DFT results

alpha-quartz SiO2 (space group P3221), Al on Si's site next to interstitial H, charge -1, spin 1/2, about C1 symmetry, nucleus: Al with 4 O at 1.72 to 1.73 Å, part of the defect, 2.44 Å from the atom with the most spin / r2SCAN on HSE06 geometries (remark: this charge is never the stable one) / e²qQ/h of ²⁷Al 2.25 MHz / spin-up minus spin-down electron count in the atom's Voronoi cell -0.001 electrons
corundum (Al2O3), substitutional Sn impurity at the Al site, charge 0, spin 1/2, about C3 symmetry, nucleus: Al with 6 O at 1.85 to 2.01 Å, 4.94 Å from the atom with the most spin, mean of 3 alike / PBEsol on HSE06 geometries (remark: this charge is never the stable one) / e²qQ/h of ²⁷Al 2.55 MHz / spin-up minus spin-down electron count in the atom's Voronoi cell 0.001 electrons